chalcopyrite zinc silicon diarsenide, carriers: electrons; HSE06 without spin-orbit coupling, at 300 K; electron density-of-states effective mass (HSE06 without spin-orbit coupling) 0.55 m₀